Computed values

r2SCAN run on RbTiCdAs2 (Pbcm) finished: density = 5.28 g/cm³, energy above competing phases = 99 meV/atom, cohesive energy = 3.10 eV/atom, states at Fermi level = 0.26 per eV per atom